First-principles data

* Y2GaAlC (P4/mmm): PBEsol enthalpy of formation -0.49 eV atom⁻¹
* triclinic As2OSeS (P1, #1), -2.4% biaxial strain parallel to (010): PET-MAD-S 1.6+D3(BJ) (machine-learned potential) strain-induced change in total energy 2.984 meV per atom, half-trace of the in-plane stress tensor (compression negative) -0.963 GPa